First-principles data

Formula	Symmetry	Case	Functional	Remark	Result
NbWMo2Si8	I4/mmm	neutral silicon vacancy (next to 1 Mo, 2 Nb, 5 Si and 2 W), 24-atom cell	WC	-	density of states within about 0.4 eV of the Fermi level 0.405 states/eV per atom
La2Pt4Ga3Al	P-4m2	-	GGA-PBEsol	-	density of states within about 0.4 eV of the Fermi level 0.657 states/eV per atom
PtNi2	C2/m	substitutional palladium on the nickel site (next to 8 Ni and 4 Pt), 1 in 24	BEEF-vdW	-	density of states within about 0.4 eV of the Fermi level 1.423 states/eV per atom; spin polarisation near the Fermi level -50.54 %; net spin moment of the cell 20.01 μB; largest spin moment on one atom 0.730 μB
Al5Ge	Cmmm	-	EV93	-	density of states within about 0.4 eV of the Fermi level 0.404 states/eV per atom
PdGa	P213	Sn substituting for Ga, 1 in 16	r2SCAN meta-GGA	-	density of states within about 0.4 eV of the Fermi level 0.235 states/eV per atom
Hf2Ta3Nb3C8	C2/m	substitutional nitrogen on the carbon site (next to 1 Hf, 2 Nb and 3 Ta), 12.5% N	GGA-PBEsol	-	density of states within about 0.4 eV of the Fermi level 0.295 states/eV per atom
Nb3CrAl2C2	P3m1	neutral C vacancy (next to 6 Nb), 32-atom cell	HSE06 hybrid DFT	-	density of states within about 0.4 eV of the Fermi level 0.322 states/eV per atom
SrNi2Al9	P6/mmm	neutral aluminum vacancy (2-fold site), 24-atom cell	r2SCAN meta-GGA	-	density of states within about 0.4 eV of the Fermi level 0.240 states/eV per atom
SrMg2Rh2	I4/mmm	-	LAK	-	density of states within about 0.4 eV of the Fermi level 0.464 states/eV per atom
Co2AgCu2	P3m1	-	GGA-PBEsol	-	density of states within about 0.4 eV of the Fermi level 0.733 states/eV per atom; spin polarisation near the Fermi level -50.53 %; largest spin moment on one atom 1.668 μB
Ti2Co4Al3	P-3m1	-	HSE06 hybrid DFT	-	density of states within about 0.4 eV of the Fermi level 0.290 states/eV per atom; spin polarisation near the Fermi level 42.32 %; largest spin moment on one atom 1.615 μB
SrHfIr2Al	I-4m2	substitutional tantalum on the hafnium site, 1 in 5	HSE06 hybrid DFT	-	density of states within about 0.4 eV of the Fermi level 0.427 states/eV per atom
ordered Cd0.8Hg0.2O	C2/m	substitutional sulfur on the oxygen site (next to 6 Cd), 1 in 15	DFT-LDA	-	density of states within about 0.4 eV of the Fermi level 0.308 states/eV per atom
Pt6Zn8Al	R-3	-	r²SCAN+rVV10	-	density of states within about 0.4 eV of the Fermi level 0.356 states/eV per atom
In4GaAlSb6	Pmm2	-	HISS	doubtful	density of states within about 0.4 eV of the Fermi level 0.398 states/eV per atom
PtSbS	P213	-	DFT-LDA	-	density of states within about 0.4 eV of the Fermi level 0.426 states/eV per atom